Simulation summary

Crystal, Space group, Method, Remark, Formation energy [eV per atom]
PbSi, "I-4m2, tetragonal", DFT (r2SCAN), doubtful: it includes the strain energy of another functional's geometry, 0.60
AgYNF, P3m1, PET-MAD-S 1.6 (machine-learned potential), doubtful: it includes the strain energy of another functional's geometry, -1.18